Relaxed structures from a DFT study of Se on Si's site next to interstitial Ni in Si (Fd-3m)

They can include metastable forms, forms that only their symmetry keeps from distorting, and reference structures, such as a clean host or a free molecule. Many lattices were held, and may come from another functional. Learned potentials proposed many of the starting structures, and made any amorphous part.

A supercell with the defect (1 Ni, 1 Se and 215 Si atoms, charge +2), relaxed in r2SCAN:
217
Lattice="16.3327 0 0 0 0 16.3327 0 -16.3327 0" pbc="T T T"
Si 0.677 -15.619 0.705
Si 6.118 -15.648 0.684
Si 11.572 -15.632 0.678
Si 3.403 -12.928 0.686
Si 8.842 -12.926 0.684
Si 14.291 -12.909 0.689
Si 0.684 -10.211 0.681
Si 6.121 -10.212 0.685
Si 11.562 -10.21 0.688
Si 3.408 -7.491 0.68
Si 8.83 -7.501 0.697
Si 14.29 -7.511 0.68
Si 0.707 -4.773 0.668
Si 6.117 -4.765 0.683
Si 3.406 -2.036 0.683
Si 8.82 -2.039 0.679
Si 11.452 -4.881 0.798
Si 14.422 -1.911 0.817
Si 4.761 -14.289 2.045
Si 10.201 -14.283 2.048
Si 2.044 -11.567 2.044
Si 7.482 -11.57 2.046
Si 10.202 -8.854 2.048
Si 15.659 -8.855 2.049
Si 4.764 -8.849 2.044
Si 2.051 -6.134 2.046
Si 7.476 -6.124 2.044
Si 4.762 -3.4 2.044
Si 2.039 -0.677 2.038
Si 7.477 -0.672 2.049
Si 15.641 -14.269 2.055
Si 12.925 -11.561 2.05
Si 12.955 -6.155 2.07
Si 10.185 -3.365 2.064
Si 15.681 -3.447 2.054
Si 12.906 -0.643 2.082
Si 3.4 -15.65 3.405
Si 8.844 -15.648 3.406
Si 14.299 -15.629 3.429
Si 0.684 -12.921 3.412
Si 6.121 -12.93 3.407
Si 11.566 -12.926 3.408
Si 3.404 -10.208 3.406
Si 8.839 -10.212 3.41
Si 14.291 -10.209 3.409
Si 0.684 -7.49 3.404
Si 6.12 -7.489 3.408
Si 11.553 -7.501 3.42
Si 3.405 -4.764 3.403
Si 8.837 -4.775 3.412
Si 14.288 -4.766 3.422
Si 0.684 -2.034 3.406
Si 6.121 -2.041 3.405
Si 11.571 -2.039 3.429
Si 2.042 -14.289 4.766
Si 7.483 -14.288 4.766
Si 12.922 -14.279 4.778
Si 4.763 -11.568 4.765
Si 10.203 -11.57 4.768
Si 15.653 -11.565 4.771
Si 12.933 -8.852 4.772
Si 2.044 -8.848 4.766
Si 7.482 -8.847 4.767
Si 4.762 -6.125 4.766
Si 10.206 -6.124 4.773
Si 15.659 -6.133 4.769
Si 2.044 -3.406 4.763
Si 7.482 -3.397 4.767
Si 12.932 -3.403 4.779
Si 4.763 -0.678 4.764
Si 10.2 -0.672 4.773
Si 15.653 -0.68 4.769
Si 0.683 -15.651 6.127
Si 6.124 -15.651 6.125
Si 11.566 -15.648 6.131
Si 3.403 -12.93 6.126
Si 8.843 -12.93 6.128
Si 14.292 -12.925 6.131
Si 0.683 -10.206 6.129
Si 6.122 -10.209 6.127
Si 11.564 -10.212 6.128
Si 3.403 -7.488 6.126
Si 8.842 -7.488 6.129
Si 14.292 -7.489 6.127
Si 0.684 -4.766 6.124
Si 6.123 -4.767 6.126
Si 11.566 -4.765 6.133
Si 3.405 -2.041 6.122
Si 8.844 -2.041 6.129
Si 14.294 -2.039 6.131
Si 4.766 -14.288 7.484
Si 10.204 -14.289 7.489
Si 15.653 -14.289 7.485
Si 2.044 -11.568 7.485
Si 7.484 -11.568 7.486
Si 12.93 -11.568 7.489
Si 4.764 -8.848 7.486
Si 10.205 -8.849 7.485
Si 15.655 -8.847 7.488
Si 2.044 -6.126 7.484
Si 7.484 -6.125 7.487
Si 12.931 -6.129 7.483
Si 4.764 -3.401 7.486
Si 10.205 -3.4 7.487
Si 15.658 -3.404 7.481
Si 2.048 -0.679 7.481
Si 7.486 -0.678 7.487
Si 12.93 -0.676 7.485
Si 3.407 -15.652 8.842
Si 14.29 -15.65 8.844
Si 0.683 -12.931 8.844
Si 6.124 -12.93 8.846
Si 11.564 -12.928 8.847
Si 3.404 -10.209 8.846
Si 8.844 -10.208 8.846
Si 14.294 -10.21 8.845
Si 0.685 -7.487 8.845
Si 6.123 -7.488 8.846
Si 11.57 -7.491 8.842
Si 3.402 -4.767 8.847
Si 8.846 -4.764 8.845
Si 14.297 -4.77 8.835
Si 0.69 -2.045 8.836
Si 6.127 -2.041 8.845
Si 11.567 -2.036 8.843
Si 8.845 -15.65 8.85
Si 2.05 -14.288 10.2
Si 7.484 -14.289 10.208
Si 12.933 -14.286 10.205
Si 4.765 -11.568 10.206
Si 10.205 -11.567 10.206
Si 15.657 -11.57 10.203
Si 12.927 -8.854 10.2
Si 2.045 -8.847 10.205
Si 7.483 -8.848 10.205
Si 4.765 -6.126 10.205
Si 10.203 -6.133 10.198
Si 15.654 -6.125 10.201
Si 2.043 -3.4 10.206
Si 7.486 -3.405 10.205
Si 12.934 -3.407 10.183
Si 4.769 -0.679 10.201
Si 10.211 -0.677 10.21
Si 15.667 -0.677 10.187
Si 11.581 -4.773 11.542
Si 14.301 -2.049 11.527
Si 0.695 -15.661 11.555
Si 6.122 -15.651 11.567
Si 11.544 -15.619 11.572
Si 3.406 -12.931 11.566
Si 8.838 -12.921 11.566
Si 14.292 -12.928 11.565
Si 0.686 -10.213 11.563
Si 6.121 -10.206 11.567
Si 11.569 -10.211 11.566
Si 3.404 -7.487 11.564
Si 8.846 -7.489 11.566
Si 14.305 -7.505 11.552
Si 0.683 -4.773 11.567
Si 6.126 -4.766 11.566
Si 3.414 -2.045 11.56
Si 8.843 -2.034 11.565
Si 4.764 -14.289 12.929
Si 10.195 -14.269 12.941
Si 15.679 -14.286 12.904
Si 2.046 -11.57 12.925
Si 7.479 -11.565 12.929
Si 12.932 -11.567 12.926
Si 10.201 -8.855 12.924
Si 15.657 -8.858 12.925
Si 4.762 -8.847 12.927
Si 12.908 -6.165 12.899
Si 2.048 -6.125 12.928
Si 7.481 -6.133 12.923
Si 4.768 -3.404 12.924
Si 10.196 -3.447 12.901
Si 15.664 -3.372 12.919
Si 2.063 -0.677 12.915
Si 7.48 -0.68 12.929
Si 12.972 -0.655 12.868
Si 14.39 -4.889 14.193
Si 11.432 -1.911 14.16
Si 3.405 -15.65 14.292
Si 8.821 -15.629 14.283
Si 14.291 -15.592 14.291
Si 0.685 -12.928 14.291
Si 6.118 -12.925 14.29
Si 11.56 -12.909 14.291
Si 3.404 -10.21 14.288
Si 8.841 -10.209 14.291
Si 14.294 -10.213 14.288
Si 0.697 -7.505 14.277
Si 6.122 -7.489 14.29
Si 11.569 -7.511 14.293
Si 3.414 -4.77 14.286
Si 8.828 -4.766 14.294
Si 0.722 -2.049 14.281
Si 6.118 -2.039 14.289
Ni 13.43 -1.329 15.152
Si 2.044 -14.286 15.649
Si 15.657 -11.567 15.65
Si 7.478 -8.852 15.649
Si 10.179 -6.155 15.627
Se 12.94 -3.552 15.641
Si 2.066 -3.407 15.649
Si 15.714 -0.655 15.611
Si 7.472 -14.279 15.66
Si 12.923 -14.253 15.659
Si 4.761 -11.568 15.652
Si 10.199 -11.561 15.657
Si 2.05 -8.854 15.655
Si 12.929 -8.864 15.653
Si 15.683 -6.165 15.674
Si 4.766 -6.129 15.651
Si 7.471 -3.403 15.651
Si 4.764 -0.676 15.652
Si 10.167 -0.643 15.676
